With HSE06 on r2SCAN geometries, we obtain for B on C's site at the C core of the Lomer edge dislocation in SiC [F-43m] (Burgers vector 1/2⟨110⟩, line along ⟨110⟩, glide plane (001), core structure: 5/7 ring, one defect per 12.3 Å of line) (remark: not checked against measurements; the crystal between the cell's cores is strongly sheared) a lowest-formation-energy charge state in the dislocation core, EF at midgap of 0.00 e, an equilibrium charge state q in the bulk for EF = E_VBM + Eg/2 of -1 e, a charge transition level ε(+1/0) at the dislocation core, relative to the bulk VBM of 0.79 eV, a charge transition level ε(0/-1) at the dislocation core, relative to the bulk VBM of 1.15 eV, a +1/0 charge-state transition energy in the bulk crystal, away from the dislocation, referenced to the bulk valence band edge of 0.13 eV and a 0/-1 charge-state transition energy in the bulk crystal, away from the dislocation, referenced to the bulk valence band edge of 0.67 eV.
With HSE06-D3(BJ)//r2SCAN+rVV10 with a ωB97M-V cluster correction, we obtain for the reaction NH2(g) + H* → NH3(g) (abstraction by a radical) at a surface C atom on (110) diamond surface with H coverage (surface cell area 1.07 nm²) (remark: not checked against measurements) a precursor-state adsorption energy before reaction (negative = bound) of -0.14 eV, a reaction energy from separated reactants to separated products of -0.52 eV, a ΔE_rxn from the separated reactants to the adsorbed products, prior to desorption of -0.73 eV and an E_des of the gaseous product of 0.22 eV.